Calculated properties

Q: What does r²SCAN give for the B(Ge)-Fᵢ complex in Ge (at the measured lattice, charge 0, Cs symmetry, atom: the defect's F, with 1 B and 1 Ge as neighbours)?
A: The on-site force constant along the stiffest axis (all other atoms fixed) is 17.5 eV/Å², the on-site force constant along the intermediate principal axis (all other atoms fixed) is 1.49 eV/Å² and the minimum principal value of the onsite force-constant tensor Φii (all other atoms clamped) is 0.96 eV/Å².

Task: estimate the RPBE//rev-vdW-DF2 result for the Al(C₂H₅)₃/CoAl(110) adsorption system (Al/Co-terminated, precovered with 17.6 Co atoms nm⁻²) (surface cell area 0.91 nm²) (remark: the same calculation in rev-vdW-DF2 missed its lab check on clean surfaces; may include the slab's own magnetism; an adsorbed state may be short-lived; it may split as it lands).
Answer: chemisorption or physisorption energy (negative if bound) -0.14 eV

Task: estimate the BEEF-vdW on rev-vdW-DF2 geometries result for an ordered monolayer of the carboxylic acid C5H10O2 (R-COOH → RCOO* + H*, R = butyl, H* on a surface anion) on uncoated GaN(101̄0) substrate (molecules packed at 2.43 per nm², 2 to a cell) (remark: this kind of calculation missed its lab check; such changes were mostly too negative).
Answer: work function change upon coating (vacuum level shift, no band bending) -1.28 eV

Task: estimate the DD-r2SCAN result for Sb on Si's site next to interstitial C in diamond cubic Si in Fd-3m (net spin 1 μB at charge 0 and 0 μB at charge -1) (remark: such values missed their lab check).
Answer: PL FWHM (0 K, hole capture, initial charge -1) 0.11 eV

Q: What does RPBE//r2SCAN+rVV10 give for the reaction H* + H* → H2(g) (recombinative desorption) at neighbouring atoms of two dimers in one row (Ge-H and Si-H) on H-terminated Ge(001)-(2×1) (2.56 nm² surface cell) (remark: r2SCAN+rVV10 missed its lab check on barriers)?
A: The activation barrier is 1.70 eV, the backward barrier from the adsorbed products is 0.01 eV and the overall reaction barrier, maximum energy rise from any state to a subsequent state, including product desorption is 1.70 eV.

Q: What does HSE06 on r2SCAN geometries give for a Zn atom (bonded to 4 O; 2.91 Å from the defect) (the higher in coupling of 2 such) at an O vacancy with one H 3.6 Å away (charge -1; as H on metal; the missing O was bonded to 2 In and 1 Zn; the metals nearest to the vacant site are Zn at 1.4 Å, Ga at 1.5 Å, In at 2.4 Å, Zn at 2.9 Å and Zn at 3.5 Å) in a-InGaZnO₄ (cooling rate 3 K/ps) (remark: such values missed their lab check; a learned potential made the glass; metals trap two of the electrons, and in HSE06 such forms are almost never as stable as charge +1)?
A: The ⁶⁷Zn NQCC (C_Q) is 27.7 MHz.

Q: What does harmonic transition-state theory on optB88-vdW//rev-vdW-DF2 give for the reaction Co(tmeda)Cl2* → Co(CH3N(CH3)CH2CHN(CH3)CH3)Cl2* + H* on Si-terminated CoSi2(111) (tmeda: tetramethylethylenediamine) (remark: the same calculation in rev-vdW-DF2 missed its lab check on barriers; a bond is so stretched that an adsorbate may be little more than its pieces; the barrier may be far too high, as the path may not begin at the reactant's lowest pose; only an estimate, as no saddle converged)?
A: The log10 of the backward rate constant in site⁻¹ s⁻¹ at 300 °C and unit coverages is 5.2.

Q: What does r²SCAN give for an O atom (bonded to 3 In and 1 Ga; 3.98 Å from the defect) at an O vacancy (charge +2; the missing O was bonded to 1 In, 1 Ga and 1 Zn; nearest metals Ga at 1.9 Å, Zn at 2.0 Å, In at 2.6 Å, Ga at 3.3 Å and Ga at 3.3 Å) in amorphous In-Ga-Zn oxide (In:Ga:Zn = 2:1:2) (remark: not checked against measurements; a learned potential made the glass; includes a lasting rearrangement of the glass; without the cell's charged background, about 0.2 eV higher per unit of positive charge; with the core hole its sign may differ)?
A: The initial-state oxygen 1s core-electron binding energy minus its mean value in the film without defects is 1.02 eV and the O 1s BE shift (initial state only, same atom, defective minus pristine) is 0.15 eV.